Computed values

Calculations on a Ga atom (bonded to 5 O; 3.87 Å from the defect) at an O vacancy (charge 0; the missing O was bonded to 3 Ga; nearest metals Ga at 1.4 Å, Ga at 1.5 Å, Ga at 2.8 Å, Ga at 3.2 Å and Ga at 3.3 Å) in amorphous form of Ga<sub>2</sub>O<sub>3</sub> with LAK on r²SCAN geometries (remark: such values missed their lab check; a learned potential made the glass) yield a ⁷¹Ga quadrupole coupling C_Q (eQV_zz/h) of 10.9 MHz. Calculations on a Ga atom (bonded to 4 O; 3.45 Å from the defect) at interstitial H (charge -1; as H on metal; nearest metals Ga at 1.5 Å, In at 2.3 Å, Ga at 2.3 Å, Ga at 3.5 Å and Ga at 3.5 Å) in amorphous In-Ga mixed oxide with a molar In-to-Ga ratio of 1:5 with LAK on r²SCAN geometries (remark: such values missed their lab check; a learned potential made the glass; usually not the lowest form at this charge; includes a lasting rearrangement of the glass) yield a ⁷¹Ga quadrupole coupling C_Q (eQV_zz/h) of 29.2 MHz. With r2SCAN, we obtain for a Ga atom (with a share of the trapped electrons; neighbours O at 1.85, 1.92 and 1.97 Å; nearest metal Ga at 2.37 Å; 1.68 Å from the defect) at an O vacancy (charge 0; the missing O was bonded to 3 Ga; nearest metals Ga at 1.6 Å, Ga at 1.7 Å, Zn at 3.4 Å, Zn at 3.4 Å and Ga at 3.5 Å) in amorphous Ga-Zn mixed oxide with a molar Ga-to-Zn ratio of 2:1 (remark: such values missed their lab check; a learned potential made the glass; includes a lasting rearrangement of the glass) a ⁷¹Ga quadrupole coupling C_Q (eQV_zz/h) of -26.5 MHz and an electric field gradient asymmetry parameter of 0.06. With LAK on r²SCAN geometries, we obtain for a Ga atom (neighbours O at 1.87, 1.88, 1.92, 1.97 and 2.06 Å; nearest metal Ga at 2.87 Å; 2.35 Å from the defect) at interstitial H (charge +1; as a hydroxyl; nearest metals Ga at 2.3 Å, Ga at 2.4 Å, In at 2.8 Å, Ga at 3.0 Å and Ga at 3.0 Å) in amorphous In-Ga oxide (In:Ga = 1:2) (remark: such values missed their lab check; a learned potential made the glass) a ⁷¹Ga quadrupole coupling C_Q (eQV_zz/h) of -17.9 MHz and an electric field gradient asymmetry parameter of 0.17. Calculations on a Ga atom (bonded to 5 O; 3.98 Å from the defect) at an O vacancy holding one H (charge +1; as H on metal; the missing O was bonded to 1 In, 1 Ga and 1 Zn; nearest metals Ga at 1.9 Å, In at 2.1 Å, Zn at 2.2 Å, Ga at 3.5 Å and Zn at 3.6 Å) in amorphous In-Ga-Zn oxide (In:Ga:Zn = 1:4:1) with LAK on r²SCAN geometries (remark: such values missed their lab check; a learned potential made the glass; the sign means little, as η is near 1) yield a ⁷¹Ga quadrupole coupling C_Q (eQV_zz/h) of -18.6 MHz. Calculations on a Ga atom (bonded to 4 O at 1.80 to 1.86 Å) (the higher in coupling of 2 such) in In-Ga-Zn oxide (amorphous, 2:3:1 metal atomic ratio) (melt-quench model no. 7, without defects) with HSE06 on r²SCAN geometries (remark: such values missed their lab check; a learned potential made the glass) yield a ⁷¹Ga quadrupole coupling C_Q (eQV_zz/h) of 19.4 MHz. With HSE06 on r²SCAN geometries, we obtain for a Ga atom (bonded to 4 O; 3.24 Å from the defect) at interstitial H (charge +1; as a hydroxyl; nearest metals Ga at 2.4 Å, Ga at 2.4 Å, Ga at 2.4 Å, Ga at 2.5 Å and Ga at 2.9 Å) in amorphous Ga-Zn mixed oxide with a molar Ga-to-Zn ratio of 5:1 (remark: such values missed their lab check; a learned potential made the glass) a ⁷¹Ga quadrupole coupling C_Q (eQV_zz/h) of -11.4 MHz. With LAK on r²SCAN geometries, we obtain for a Ga atom (bonded to 4 O; 3.68 Å from the defect) at interstitial H (charge -1; as H on metal; nearest metals Zn at 1.7 Å, Zn at 1.7 Å, Zn at 2.8 Å, Zn at 3.1 Å and Ga at 3.2 Å) in amorphous Ga-Zn mixed oxide with a molar Ga-to-Zn ratio of 1:1 (remark: such values missed their lab check; a learned potential made the glass; usually not the lowest form at this charge) a ⁷¹Ga quadrupole coupling C_Q (eQV_zz/h) of 16.6 MHz.